Calculated properties

## monoclinic VNbO₅ [Cm, no. 8], (010) face, t_film = 9.3 Å
DFT-HSE06 results
calculated VBM–CBM gap: 3.14 eV

## face-centered cubic Pd, (111) face, t_film = 13.4 Å
DFT-PBE results
DOS within ~0.2 eV of EF: 2.349 states/eV per atom

## rhombohedral Al₃BAs₄ [R3m, no. 160], gallium incorporated on the aluminum sublattice (site 3 of 3), 1/12 substitution
DFT-PBE results
calculated largest energy gap near the Fermi level: 0.390 eV
calculated highest occupied to lowest unoccupied eigenvalue gap: 0.390 eV

## α-quartz GeO₂ [P3₁21, no. 152], nitrogen incorporated on the oxygen sublattice, 1/18 substitution
DFT-PBE results
substitutional energy: 4.52 eV

## orthorhombic NiPtSi₂ [Pmn2₁, no. 31], (010) face, t_film = 5.4 Å
PW91 results
remark: doubtful: it includes the strain energy of another functional's geometry
surface formation energy: 1.69 J m-2

## hexagonal As₂Si₃O₉ [P6₃/m, no. 176], isolated sheet, 1-layer slab
PBE+D3(BJ) results
ionisation energy: 6.80 eV

## chalcopyrite SnZnP₂, (110) face, t_film = 4.0 Å
vdW-DF-cx results
calculated VBM–CBM gap: 1.12 eV
lab value: bulk SnZnP2 (I-42d): band gap 1.45 eV (298 K)

## monoclinic Pb₇S₆Se [C2/m, no. 12], (100) face, t_film = 8.6 Å
DFT-PBE results
calculated minimum direct energy gap: 0.776 eV

## GaInN₂, film, in (010) orientation,, film thickness ~12 Å, plane indexed on the ordered lattice
DFT-PBEsol results
EA: 4.63 eV

## triclinic K₅Te₃ [P1̄, no. 2], bismuth incorporated on the tellurium sublattice (10-fold site), 1/12 substitution
MACE-MPA-0 (machine-learned potential) results
substitutional energy: 2.40 eV

## tetragonal RbBr [P4/mmm, no. 123], selenium incorporated on the bromine sublattice, 25% Se doping, +1% biaxial strain in the (001) plane
DFT (LDA) results
net spin magnetic moment per cell: 1 μ_B
max. atomic spin moment ms: 0.465 μ_B

## trigonal MnMgTe₂ [P3m1, no. 156], neutral tellurium vacancy (site 6 of 6), 36-site supercell
PW91+U results
net spin magnetic moment per cell: 45 μ_B
max. atomic spin moment ms: 4.619 μ_B

## rhombohedral CuRu [R3̄m, no. 166]
PET-OMAD-S (machine-learned potential) results
cell volume per atom: 12.6 A^3/atom

## CoNiAlAs [Pmc21], (010) surface, 17.1 Å film
DFT (LDA) results
DOS within ~0.2 eV of EF: 0.425 states/eV per atom

## monoclinic Ge₂Si [C2/m, no. 12]
HSE06@PBE results
calculated minimum direct energy gap: 1.658 eV

## CsKCl2 [C2/m]
PET-OMat-S+D3(BJ) (machine-learned potential) results
enthalpy of mixing ΔH_mix from the Pm3̄m end members KCl and CsCl: 36.04 meV per atom

## orthorhombic SnGaAg₂Cu₄ [Amm2, no. 38]
PET-OMat-S (machine-learned potential) results
enthalpy of formation: 0.01 eV atom⁻¹

## trigonal SnTaZrSe₆ [P3m1, no. 156]
rev-vdW-DF2 results
remark: doubtful
DOS within ~0.4 eV of EF: 0.292 states/eV per atom

## monoclinic MoWSi₄ [C2/m, no. 12], (100) face, t_film = 4.1 Å
DFT-PBEsol results
DOS within ~0.2 eV of EF: 0.771 states/eV per atom

## hexagonal WMoTe₄ [P6̄m2, no. 187], neutral antisite tungsten on the tellurium sublattice (next to 3 W), 24-site supercell
DFT-PBE results
calculated highest occupied to lowest unoccupied eigenvalue gap: 0.000 eV

## Be3Ni [I4/mmm], (100) surface, 7.8 Å film
DFT-PBEsol results
mean distance to the closest neighbouring atom: 2.171 angstrom
z_max − z_min of the slab's atomic positions: 6.139 angstrom
shortest interatomic distance: 2.148 angstrom

## orthorhombic ZnSn₃O₄ [Pmm2, no. 25], isolated sheet, 2 ML
HSE06@PBE results
remark: doubtful
EA: 3.32 eV

## trigonal SnNiAuIn [P3m1, no. 156]
DFT-PBEsol results
cell volume per atom: 19.2 A^3/atom

## Ge₄Te₃Se, antimony incorporated on the tellurium sublattice (site 2 of 2) in a sheet, x_Sb = 16.7%
HSEsol results
remark: doubtful
net spin magnetic moment per cell: 0.000 μ_B
max. atomic spin moment ms: 0.000 μ_B